Computed values

crystal  space group  system  method  remark  result
monoclinic ScInN₂  Pm, monoclinic  -  DD-r2SCANH  -  computed widest gap near the Fermi level 2.601 eV; computed gap between filled and empty levels 2.601 eV
Ca₂Cu₃  -  thin (101̄0)-oriented layer, about 11 Å thick, with Li for the outermost Ca  HISS  doubtful  density of states within about 0.2 eV of the Fermi level 0.511 states/eV per atom
cubic lead diselenide (PbSe₂)  Pa3̄, cubic  Bi at the Se position (Bi_Se), 1 in 16  HSE  -  computed widest gap near the Fermi level 0.675 eV; computed gap between filled and empty levels 0.000 eV
CaPdBi  -  (110) film, about 7 Å thick, with Y for the outermost Ca  GGA-PBEsol  -  work function 4.1 eV